First-principles data

rutile SnO2 (P42/mnm), +1.5% biaxial strain in the (100) plane, other dimensions held by HSE06 -> lowest zone-centre optic mode frequency (negative when imaginary) 148.2 1/cm
β-KrF2 by LDA -> lowest zone-centre optic mode frequency (negative when imaginary) 35.98 1/cm